Simulation summary

[DFT-PBEsol] amorphous SiO2 with 4.1 OH per nm², band of the symmetric Si-O stretch of O bonded to C and Si (mixed with the skeletal bend at Si bonded to C and three O; Si-C stretch of CH2 bonded to C and Si; one mode per cell) at the reacting site after the step O-H* + Si(nPr)(OMe)3 → O-Si(nPr)(OMe)2* + MeOH, 1.5 nm² cell (remark: not checked against measurements; one small patch, and a learned potential made the glass; the product may have lower forms; rough, from few k-points): infrared intensity (per cell, summed over both in-plane directions) = 130 km/mol
[DFT-PBEsol] otherwise H-covered Si(001)-2×1, band of the antisymmetric Si-H stretch of SiH3 bonded to Ge (4 modes per cell) at the reacting site after the step Si2H6(g) → SiH3* + SiH3* (at neighbouring atoms of two dimers in one row (bare Ge and bare Ge)), 2.4 nm² cell (remark: not checked against measurements; the product may have lower forms): infrared intensity (per cell, field normal to the surface) = 14 km/mol